First-principles data

Task: estimate the rev-vdW-DF2 result for TaBr₅ adsorbed on Al-terminated Al₃Ta(110) with 17.2 × 10¹⁴ atoms/cm² of predeposited Al (surface cell area 1.4 nm²).
Answer: shortest bond from adsorbate Ta to surface Al 2.69 Å, shortest bond from adsorbate Br to surface Al 2.49 Å and longest Ta-Br bond length within the adsorbate 2.83 Å